First-principles data

crystal	method	remark	result
SiB3 (100) (Imma)/FeGa3 (001) (P42/mnm) junction	r2SCAN+rVV10 with HSE06 band edges	-	valence band lineup (SiB3 measured from FeGa3) -0.75 eV; conduction band lineup (SiB3 measured from FeGa3) 0.52 eV
CaF2 (111) (Fm-3m)/ZnV2O6 (001) (C2/m) junction	r2SCAN+rVV10 with HSE06 band edges	-	valence band lineup (CaF2 measured from ZnV2O6) -2.73 eV; conduction band lineup (CaF2 measured from ZnV2O6) 3.18 eV
InP (110) (F-43m)/BAs (110) (F-43m) junction	r2SCAN+rVV10 with HSE06 band edges	-	valence band lineup (InP measured from BAs) -0.89 eV; conduction band lineup (InP measured from BAs) -1.26 eV
Cu2SiS3 (010) (Cc)/CdTe (110) (F-43m) junction	r2SCAN+rVV10 with HSE06 band edges	-	valence band lineup (Cu2SiS3 measured from CdTe) 0.00 eV; conduction band lineup (Cu2SiS3 measured from CdTe) 1.21 eV
GaAs (110) (F-43m)/CdSnP2 (110) (I-42d) junction	r2SCAN+rVV10	not checked against measurements	valence band lineup (GaAs measured from CdSnP2) 0.29 eV; conduction band lineup (GaAs measured from CdSnP2) 0.38 eV
P-4m2 Ga2AsP(001) [zincblende (100)] on F-43m CuCl(100), fit 2	HSE06	not checked against measurements	valence band lineup (Ga2AsP measured from CuCl) -0.14 eV; conduction band lineup (Ga2AsP measured from CuCl) -0.73 eV
P21/c As2Se3(010) on Pnma LaYO3(001)	r2SCAN+rVV10 with HSE06 band edges	-	valence band lineup (As2Se3 measured from LaYO3) 1.09 eV; conduction band lineup (As2Se3 measured from LaYO3) -3.30 eV
CdBr2 (0001) (P63mc) [4H polytype]/ZnS (110) (F-43m) junction	r2SCAN+rVV10 with HSE06 band edges	-	valence band lineup (CdBr2 measured from ZnS) -1.11 eV; conduction band lineup (CdBr2 measured from ZnS) -0.63 eV
GaN (11-20) (P63mc)/TiP2S6 (100) (Fdd2) junction	r2SCAN+rVV10 with HSE06 band edges	-	valence band lineup (GaN measured from TiP2S6) 0.22 eV; conduction band lineup (GaN measured from TiP2S6) 1.09 eV
GeTe (100) (Fm-3m)/MoO3 (100) (Pnma) junction	r2SCAN+rVV10 with HSE06 band edges	-	valence band lineup (GeTe measured from MoO3) 3.20 eV; conduction band lineup (GeTe measured from MoO3) 0.27 eV
R-3 ZnTiO3(10-14) on Pnma YCrO3(100)	r2SCAN+rVV10 with HSE06 band edges	-	valence band lineup (ZnTiO3 measured from YCrO3) -1.25 eV; conduction band lineup (ZnTiO3 measured from YCrO3) -0.92 eV
B4C (010) (Cm)/LuNbO4 (010) (C2/c) junction	r2SCAN+rVV10 with HSE06 band edges	-	valence band lineup (B4C measured from LuNbO4) 2.85 eV; conduction band lineup (B4C measured from LuNbO4) 1.43 eV